First-principles data

| crystal | space group | case | functional | result |
|---|---|---|---|---|
| MoIrCo | P21/m | - | WC | density of states N(E) averaged over approximately E_F ± 0.2 eV 0.889 states/eV per atom |
| YMnCoGe2 | I-4m2 | - | GAM | density of states N(E) averaged over approximately E_F ± 0.2 eV 0.726 states/eV per atom; spin polarization near the Fermi level -18.29 %; largest atomic spin magnetic moment 3.482 μ_B |
| Ta2NbAl5 | I4/mmm | - | HSE06 hybrid DFT | density of states N(E) averaged over approximately E_F ± 0.2 eV 0.274 states/eV per atom |
| monoclinic ZrTiVSe6 | Cm | - | DFT-LDA | density of states N(E) averaged over approximately E_F ± 0.2 eV 0.569 states/eV per atom; spin polarization near the Fermi level 67.77 %; largest atomic spin magnetic moment 1.292 μ_B |
| tetragonal Ga5SiTe4 | I4/m | - | vdW-DF3-opt1 | density of states N(E) averaged over approximately E_F ± 0.2 eV 0.297 states/eV per atom |
| V3Mo3RhGa | R3 | - | MS2 | density of states N(E) averaged over approximately E_F ± 0.2 eV 1.199 states/eV per atom |
| trigonal Zr3S4Te2 | P-3m1 | - | DFT-LDA | density of states N(E) averaged over approximately E_F ± 0.2 eV 0.262 states/eV per atom |
| Ga2S2Te | R-3m | -2% biaxial strain in the (0001) plane | r2SCAN+D3(BJ) | density of states N(E) averaged over approximately E_F ± 0.2 eV 0.218 states/eV per atom; E_strain 9.372 meV/atom; average in-plane stress (tensile positive) -3.542 GPa |
| orthorhombic In2Te | Cmcm | - | r2SCAN meta-GGA | density of states N(E) averaged over approximately E_F ± 0.2 eV 0.350 states/eV per atom |
| cubic HfNi4Cd | F-43m | - | TM | density of states N(E) averaged over approximately E_F ± 0.2 eV 0.714 states/eV per atom |
| monoclinic TaMo2W3Al2 | C2 | -0.5% biaxial strain in the (001) plane | DFT (PBEsol) | density of states N(E) averaged over approximately E_F ± 0.2 eV 0.298 states/eV per atom; E_strain 1.415 meV/atom; average in-plane stress (tensile positive) -2.769 GPa |
| monoclinic HfNbGaC | Pm | - | r2SCAN meta-GGA | density of states N(E) averaged over approximately E_F ± 0.2 eV 0.380 states/eV per atom |